| crystal | symmetry | system | functional | remark | result |
|---|---|---|---|---|---|
| reaction Cu(CH3C(O)CHC(CH2)O)(P(CH3)3)* → Cu(P(CH3)3)* + CH3C(O)CHC(CH2)O* on Al/Cu-terminated η2-CuAl(001) (axes b < c < a) | - | - | rev-vdW-DF2 | - | stretched Cu-O bond length in the TS geometry (bond breaking) 3.28 Å; magnitude of the imaginary frequency at the transition state in the rigid-slab approximation 48 1/cm; Bader charge on the adsorbate in the transition state (net) -2.03 e; zero-point energy correction to the forward activation energy 0.00 eV |
| (101)-oriented α-cristobalite SiO₂ with 4.9 single surface silanol groups per square nanometer | - | etch step (*O)3SiCl + H2O(g) → (*O)2SiCl(OH) + *OH (H2O breaking the Si-O back bond), cell area 1.63 nm² | HSE06-D3(BJ)//r2SCAN+rVV10 with a CCSD(T) cluster correction | not checked against measurements | initial-state adsorption energy Ead (negative for binding) -0.73 eV |
| bare tetragonal W2N(001), of the β-Mo2N type | - | etch step *NH + HCl(g) → Cl (on 2 W) + *NH-H (HCl splitting its H-Cl bond; once the site has reacted with 1 HCl), 1.46 nm² cell | r2SCAN+rVV10 | the reference surface relaxed to a lower form; the saddle covers only a later part of the step; the surface is metastable, as it has a lower form | TS Bader partial charge on the reacting N atom -1.24 e; TS Bader partial charge on the reacting W atom 1.00 e; TS Bader partial charge on the reacting Cl atom -0.65 e; TS Bader partial charge on the reacting H atom 0.11 e |
| AlN₂Ti | I4₁/amd, tetragonal | chlorine hopping between interstitial positions, in its equilibrium configuration Cl kicks out a host N atom and occupies its site | RPBE on rescaled r2SCAN geometries | not checked against measurements; the small cell strains the interstitial, raising its energy; the small cell strains the saddle, raising its energy; a lower path may have been missed | migration barrier for 3D diffusion without ZPE correction 3.54 eV; ZPE-corrected 3D migration barrier (ZPE from r2SCAN) 3.53 eV |
| a-In-Ga-O (cation ratio In:Ga = 2:1) | - | H atom (neighbours In at 1.76 Å (which has 5 O), In at 2.43 Å (6 O); nearest O at 2.41 and 2.65 Å) at an O vacancy holding one H (charge -1; as H on metal; the missing O was bonded to 2 In and 1 Ga; nearest metals In at 1.6 Å, Ga at 1.8 Å, In at 2.2 Å, In at 3.5 Å and In at 3.5 Å) | HSE06 on r2SCAN geometries | such values missed their lab check, which had only other elements; a learned potential made the glass; it may ionize in a larger cell; metals trap two of the electrons, and in HSE06 such forms are almost never as stable as charge +1 | NQCC C_Q for ²H 0.049 MHz; η (EFG) 0.10 |
| a-Ga-Zn-O (cation ratio Ga:Zn = 1:1) | - | O atom (bonded to 2 Ga and 1 Zn; 3.71 Å from the defect) at interstitial H (charge -1; as a hydroxyl; nearest metals Zn at 2.2 Å, Zn at 2.3 Å, Ga at 2.4 Å, Ga at 2.5 Å and Zn at 2.6 Å) | DFT-r2SCAN | such values missed their lab check; a learned potential made the glass; metals trap two of the electrons; includes a lasting rearrangement of the glass | ¹⁷O quadrupolar coupling constant C_Q 6.19 MHz; η (EFG) 0.40 |
| monoclinic HfO2 | P21/c | Ba on Hf's site next to interstitial H, charge 0, spin 1/2, about C1 symmetry, nucleus: O with 1 O at 2.04 Å and 4 Hf at 2.12 to 2.77 Å, with the most spin | DD-PBE0 on HSE06 geometries | this charge is never the stable one | isotropic part of the ¹⁷O hyperfine tensor -81.1 MHz; ¹⁷O anisotropic HFCC A_aniso (A∥ = A_iso + 2A_aniso) -86.7 MHz; ¹⁷O nuclear quadrupole coupling e²Qq/h -7.51 MHz; ∫(ρ↑ − ρ↓) dV over the atom's Voronoi cell 0.526 electrons |
| α-Al₂O₃ | - | carbon dopant on an aluminum site complexed with a magnesium dopant on an aluminum site, charge +2, spin 1, about C1 symmetry, nucleus: O with 2 Al at 1.85 to 1.90 Å and 1 Mg at 1.97 Å, with the most spin | r2SCAN on HSE06 geometries | in a test radical the isotropic part was over 25% off the all-electron value | isotropic part of the ¹⁷O hyperfine tensor -46.5 MHz; ¹⁷O anisotropic HFCC A_aniso (A∥ = A_iso + 2A_aniso) -56.7 MHz |
| the reaction Rh(C2H4)2(acac)* → Rh(C2H4)(acac)* + C2H4* on Rh(111) precovered with 10.2 O per nm² | - | 1.57 nm² cell, acac: acetylacetonate | r2SCAN+rVV10//rev-vdW-DF2 | the same calculation in rev-vdW-DF2 missed its lab check on clean surfaces' barriers; the energy of spin polarization is rev-vdW-DF2's; any barrier to entering the layer is left out; the slab's lower magnetic state isn't used | transition-state energy referenced to the vapor-phase reactant -0.58 eV |
| gaseous IrOF2 | - | name: difluorooxoiridium | G0W0@ωB97X-D3(BJ)//ωB97X-D3(BJ) | not checked against measurements | vertical ionization energy from occupied level 13 (counted from the HOMO, degenerate levels as one) 18.0 eV; vertical ionization energy from occupied level 14 (counted from the HOMO, degenerate levels as one) 30.7 eV; vertical ionization energy from occupied level 15 (counted from the HOMO, degenerate levels as one) 31.6 eV; vertical ionization energy from occupied level 16 (counted from the HOMO, degenerate levels as one) 36.7 eV |
| a (110) superlattice of perovskite BaTiO3 and BaZrO3 | - | 1 and 1 cation planes in turn, stress-free, space group P4mm, pseudocubic axes a ≤ b | DFT (LDA) | not checked against measurements | length of lattice vector a 4.022 Å; b-axis length 4.022 Å; cell length c 4.127 Å; Vf.u. 66.74 Å³; mean octahedron–anion–octahedron bond angle 175.3 deg |
| wurtzite GaN | P6₃mc, hexagonal | manganese dopant on a gallium site complexed with a sulfur dopant on a nitrogen site, most favourable atomic arrangement for each defect charge | DFT-HSE06 | not checked against measurements | ΔEf (q = +1, EF = E_VBM) at a hydrostatic volume change ΔV/V0 = -1.5% 253 meV; ΔEf (q = +1, EF = E_VBM) at a hydrostatic volume change ΔV/V0 = +1.5% -246 meV; formation energy at -2% (001) biaxial strain relative to the unstrained crystal, charge state +1, Fermi level at the valence band maximum 577 meV; formation energy at +2% (001) biaxial strain relative to the unstrained crystal, charge state +1, Fermi level at the valence band maximum -464 meV; E_form(ε = -1%) − E_form(ε = 0), uniaxial σ ∥ [100], q = +1, EF = EV, lowest-energy orientation 106 meV; E_form(ε = +1%) − E_form(ε = 0), uniaxial σ ∥ [100], q = +1, EF = EV, lowest-energy orientation -112 meV |